[DFT (PBE)] Ru2CoNiAl4 (R-3m, #166), under uniaxial strain of +1.2% in the [0001] direction: density of states within about 0.2 eV of the Fermi energy = 0.219 states/eV per atom, energy relative to the unstrained structure = 1.622 meV per atom, σ (uniaxial, tension positive) = 3.423 GPa